Simulation summary

Hg3BeSe4 [I-42m] was studied in G₀W₀@r2SCAN, where its G0W0 onset of fast impact ionisation for electrons equals 6.5 eV, its onset energy of fast impact ionization for holes (G0W0) equals 3.8 eV, its G0W0 electron lifetime at 15 eV above the CBM equals 0.67 fs and its calculated G₀W₀ bandgap E_g entering the impact ionisation rates equals 0.75 eV.